{"formula": "clean Cu(111)", "case": "reaction Ru(tmm)(CO)3 → Ru(tmm)(CO)2* + CO* (Ru(tmm)(CO)3 = tricarbonyl(trimethylenemethane)ruthenium) at a full inhibitor layer of butylamine (bound by BuNH2 → C4H10N* + ½ H2; 6.1 per nm²), 1.48 nm² cell", "xc": "optB88-vdW//r2SCAN+rVV10", "remark": "not checked against measurements; a surface atom is drawn up, over an unknown barrier; from a constrained structure, not a true saddle", "ETS relative to the separated reactants [eV]": 4.23, "transition-state energy relative to the adsorbed state [eV]": 4.63, "change in transition-state energy due to the inhibitor (inhibited − uninhibited, most favorable site on each) [eV]": 4.27}
{"formula": "amorphous indium gallium zinc oxide with an atomic ratio of In:Ga:Zn = 2:1:1", "case": "O atom (bonded to 1 In, 1 Ga and 2 Zn at 1.91 to 2.16 Å), defect-free, quenched sample 3", "xc": "LAK on r2SCAN geometries", "remark": "such values missed their lab check; a learned potential made the glass", "¹⁷O quadrupole coupling constant (C_Q) [MHz]": -2.87}
{"formula": "MoO2_ad on the Si termination of tetragonal MoSi2(112) already bearing O adatoms at an areal density of 12.1 nm⁻²", "case": "1.24 nm² cell", "xc": "rev-vdW-DF2", "remark": "the surface itself rearranges; the layer rearranges into a higher form than its reference, and a lower one may exist; the layer has a lower arrangement that the search missed; may include a further rebuilding of the surface", "d(Mo_ads–Si_surf), shortest [Å]": 2.41, "shortest Mo-Mo bond length at the adsorbate/surface interface [Å]": 3.41, "d(O_ads–Si_surf), shortest [Å]": 1.69, "longest intra-adsorbate Mo-O bond length [Å]": 1.90}
{"formula": "molybdenum (Mo)", "sg": "Im-3m, cubic", "case": "Ca on Mo's site at the coherent twin boundary on (112)", "xc": "r2SCAN meta-GGA", "remark": "not checked against measurements", "segregation energy at the site closest to the fault plane (negative = bound) [eV]": -0.130, "segregation energy at the lowest-energy site near the fault (negative = bound) [eV]": -0.210}
{"formula": "β-Si3N4(0001) slab carrying 6.0 OH and 6.0 NH surface groups per nm²", "case": "reaction Ru(tmm)(CO)3 → Ru(tmm)(CO)2* + CO (Ru(tmm)(CO)3 = tricarbonyl(trimethylenemethane)ruthenium) at a full inhibitor layer of bis(dimethylamino)dimethylsilane (bound by SiMe2(NMe2)2 + H* → SiC4H12N* + C2H7N; 2.0 per nm²), 1.50 nm² cell", "xc": "HSE06-D3(BJ)//r2SCAN+rVV10", "remark": "not checked against measurements; from a constrained structure, not a true saddle; the slab has a lower form", "ETS relative to the separated reactants [eV]": 3.32, "transition-state energy relative to the adsorbed state [eV]": 3.78, "change in transition-state energy due to the inhibitor (inhibited − uninhibited, most favorable site on each) [eV]": 2.18}
{"formula": "low-density non-crystalline InGaZnO4 (mass density 5.53 g/cm³)", "case": "O atom (bonded to 2 In and 1 Ga; 3.90 Å from the defect) at interstitial H (charge -1; as a hydroxyl; nearest metals In at 2.5 Å, In at 2.7 Å, Zn at 2.7 Å, In at 2.7 Å and In at 2.9 Å)", "xc": "r2SCAN meta-GGA", "remark": "such values missed their lab check; a learned potential made the glass; metals trap two of the electrons, and in HSE06 such forms are almost never as stable as charge +1; includes a lasting rearrangement of the glass", "¹⁷O quadrupole coupling constant (C_Q) [MHz]": 4.81, "EFG tensor asymmetry": 0.20}
{"formula": "reaction 2 TaBr5(g) + 11 Al(CH3)3(g) → Ta2Al(s) + 10 Al(CH3)2Br(g) + 13 CH3(g)", "xc": "CCSD(T) with measured sublimation enthalpies and rev-vdW-DF2's formation energy of the solid", "298 K reaction enthalpy [eV]": 16.04}
{"formula": "amorphous SiO2 surface bearing 4.1 OH groups per nm²", "case": "reaction O-H* + Hf(OtBu)4 → O-Hf(OtBu)3* + tBuOH (Hf(OtBu)4 = tetrakis(tert-butoxo)hafnium) at a full inhibitor layer of acetic acid (bound by AcOH + OH* → C2H3O2* + H2O; 3.4 per nm²), 1.45 nm² cell", "xc": "optB88-vdW//r2SCAN+rVV10", "remark": "not checked against measurements; one patch of a glass that a learned potential made; the slab has a lower form", "E(adsorbed products) − E(separated reactants) [eV]": -0.82}
{"formula": "the gas-phase dissociation PhCHO → C7H5O (SMILES O=[C]c1ccccc1) + H", "case": "parent molecule: benzaldehyde", "xc": "ωB97M-V//ωB97X-D3(BJ)", "remark": "not checked against measurements", "ΔE_diss(0 K) [eV]": 3.84}
{"formula": "bare Ru(0001)", "case": "methoxo(methyl)bis(methylcyclopentadienyl)hafnium adsorbed on a full inhibitor layer of butanethiol (bound by BuSH → C4H9S* + ½ H2; 5.7 per nm²), less one molecule per cell,, 1.57 nm² cell", "xc": "optB88-vdW//r2SCAN+rVV10", "remark": "not checked against measurements", "non-dissociative adsorption energy (negative if bound) [eV]": -1.01}
{"formula": "thermal ALD of TiAl on Al-terminated γ-TiAl(110) from Ti(CH3CH(CH3)O)4, then AlH(CH3)2", "case": "doses: 10 Pa for 2 s then 100 Pa for 10 s, with 5 s purges", "xc": "a mean-field microkinetic model on r2SCAN+rVV10//rev-vdW-DF2 (worse than guessing on published processes)", "remark": "this model missed its lab check; the model has no sink for the precursor's carbon, so any that stays limits growth; saturation is unsure, as dense layers rebuild the surface; the slab's lower magnetic state isn't used; the cycles deposit an excess of the co-reactant's metal, with solid Al2O3 favoured; the co-reactant alone keeps depositing its own metal", "net per-cycle Al growth at 300 °C [atoms/nm²]": 5.9, "net per-cycle Ti growth at 300 °C [atoms/nm²]": 0.00, "net per-cycle Al growth at 400 °C [atoms/nm²]": 550, "net per-cycle Ti growth at 400 °C [atoms/nm²]": 0.00}
{"formula": "TiN(111) with 1 ML NH on the next N sites and adsorbed XeF2", "case": "coverage 1.08 per nm², reacted: split into Xe (unbound) and 2 × F (on Ti), 2 Xe-F bonds opened", "xc": "vdW-DF2", "remark": "an idealized termination", "length of the shortest adsorbate-to-surface F-Ti bond [Å]": 1.88}
{"formula": "CH3CHCHC_ads → CH2CHCHC_ads + H_ads on aluminum-terminated Al3Ti(110)", "xc": "RPBE//rev-vdW-DF2", "activation energy from the adsorbed reactant [eV]": 1.28}
{"formula": "gaseous GeCl3(Me-amd)⁺", "case": "doublet, cation of: trichloro(N,N'-dimethylacetamidinato)germane", "xc": "ωB97X-D3(BJ)", "θ_min(Cl–Ge–N) [deg]": 83, "largest Cl–Ge–N bond angle [deg]": 157, "∠N–Ge–N [deg]": 55}
{"formula": "hydroxylated m-ZrO2(-111) with 4.5 bridging OH/nm²", "case": "reaction C2H3O2* + H2 → AcOH + H* at a full inhibitor layer of acetic acid (bound by AcOH + OH* → C2H3O2* + H2O; 4.5 per nm²), 1.33 nm² cell, gas at 10 Pa", "xc": "transition-state theory on ωB97M-V//r2SCAN+rVV10", "remark": "r2SCAN+rVV10 missed its lab check on layers' densities and losses; an unconfirmed saddle; with estimated vibrations", "activation energy for reaction out of the adsorbed state from the Arrhenius equation at 250 °C [eV]": 1.29, "log10 of the rate constant from the adsorbed state in s⁻¹ at 250 °C": 0.5, "lg of the reactive collision probability at the surface at 250 °C": -20.6}
{"formula": "hydroxylated monoclinic HfO2(-111), with 2.3 terminal OH and 2.3 bridging OH per nm²", "case": "F atom (bonded to N; one of 3 alike) of intact adsorbed NF3, coverage 0.76 per nm²", "xc": "r2SCAN on r2SCAN+rVV10 geometries", "remark": "at best metastable, as a reacted form is lower; less sure, as electrons probably drifted into a level that the hole pulls down", "Bader charge on F in the core-hole state, including the charge of the hole [e]": 0.20, "increase in the adsorbate's Bader electron population with the core hole (an overestimate of the charge transfer)": 0.30}
{"formula": "W in place of one Ir atom 2.2 Å below the stepped Ir(211) surface", "xc": "r2SCAN+rVV10 on rescaled rev-vdW-DF2 geometries", "remark": "the same calculation in rev-vdW-DF2 missed its lab check on pure metals", "W_Ir defect formation energy with chemical potentials from solid W and solid Ir [eV]": -1.44, "E_seg (vs. equivalent site 4.6 Å deep, negative when this site is preferred) [eV]": -0.36}
{"formula": "Cl-passivated Si(001)-(2×1) with +3.0% biaxial in-plane strain", "case": "reaction SiCl2(g) + Cl* → SiCl3* (insertion in a surface bond) at a surface Si atom, 2.51 nm² cell", "xc": "ωB97M-V//r2SCAN+rVV10", "remark": "not checked against measurements", "forward reaction barrier from the adsorbed state [eV]": 0.46, "ETS relative to separated reactants [eV]": 0.15, "Ea,rev [eV]": 1.82, "overall barrier height, largest energy difference between any state and a later, higher one [eV]": 0.46}
{"formula": "amorphous indium gallium zinc oxide with an atomic ratio of In:Ga:Zn = 5:1:3", "case": "Zn atom (neighbours O at 1.92, 1.99, 2.07 and 2.21 Å; H at 1.68 Å; nearest metal Zn at 2.77 Å; 1.68 Å from the defect) at interstitial H (charge -1; as H on metal; nearest metals Zn at 1.7 Å, In at 1.7 Å, Zn at 2.5 Å, In at 3.1 Å and In at 3.3 Å)", "xc": "r2SCAN meta-GGA", "remark": "such values missed their lab check; a learned potential made the glass; usually not the lowest form at this charge", "⁶⁷Zn NQCC (C_Q) [MHz]": 24.7, "EFG tensor asymmetry": 0.51}
{"formula": "gaseous Ag(CNMe)", "case": "name: (methyl isocyanide)silver", "xc": "PBE0-D3(BJ)//ωB97X-D3(BJ)", "remark": "not checked against measurements", "VIE [eV]": 5.75, "adiabatic ionisation potential (AIP) [eV]": 5.48, "E(neutral) − E(anion) with both at the neutral equilibrium geometry [eV]": 0.18, "AEA to a weakly bound anionic complex of fragments [eV]": 1.26, "VDE of the anion (dissociated into weakly bound fragments) [eV]": 1.55}
{"formula": "palladium silicide (Pd2Si)", "sg": "P-62m, hexagonal", "case": "(0001)-oriented surface, outer planes as cut: Pd3Si/Pd3Si2/Pd3Si/Pd3Si2 at depths of 0.0/1.7/3.5/5.2 Å", "xc": "r2SCAN+rVV10//rev-vdW-DF2", "remark": "not checked against measurements", "γ_surf (at mid-range chemical potentials) [J m⁻²]": 2.0}
{"formula": "wurtzite AlN with Zr on 6.25% of the cation sites and compensating vacancies on 2.08% of the cation sites", "case": "(0001) film at +2% biaxial strain, one quasi-random Al44Zr3N48 cell", "xc": "r2SCAN meta-GGA", "remark": "the same calculation in HSE06 missed its lab check", "theoretical Eg (counting any defect levels) [eV]": 2.9}
{"formula": "clean W(110)", "case": "reaction Ru(EtCp)2 → C14H17Ru* + H* (by C-H scission; Ru(EtCp)2 = bis(ethylcyclopentadienyl)ruthenium) at a full inhibitor layer of (dimethylamino)trimethylsilane (bound by SiMe3(NMe2) → SiC5H14N* + ½ H2; 2.0 per nm²), less one molecule per cell,, 1.48 nm² cell, gas at 10 Pa", "xc": "transition-state theory on r2SCAN+rVV10", "remark": "not checked against measurements; other bonds change too; with estimated vibrations", "log10(k_rev/s⁻¹) at 250 °C": 3.5, "lg of the reactive collision probability at the surface at 250 °C": 0.0}
{"formula": "β-Ga2O3", "sg": "C2/m", "case": "Cu on Ga's site, on the Ga site with 6 O neighbours at a mean 2.00 Å, net spin 3 μB at charge +1 and 2 μB at charge 0", "xc": "HISS", "remark": "such values missed their lab check", "0 K emission peak width (FWHM) for capture of a CBM electron by the +1 charge state [eV]": 0.58}